Q: What does BLYP give for Rb3As5O9 (space group P31m)?
A: The hole effective mass mh* harmonically averaged over directions is 1.984 mₑ.

Q: What does DFT (PBEsol) give for tetragonal ZrPb4Ge5 (space group I-4) (remark: doubtful: the gap is so narrow that the bands may be inverted)?
A: The hole effective mass mh* harmonically averaged over directions is 1.276 mₑ.

Task: estimate the r2SCAN meta-GGA result for orthorhombic WO3 (space group Cmcm) (remark: doubtful).
Answer: hole effective mass mh* harmonically averaged over directions 1.574 mₑ

Q: What does r2SCAN meta-GGA give for trigonal Al2InGa3As6 (space group P31m)?
A: The hole effective mass mh* harmonically averaged over directions is 0.179 mₑ.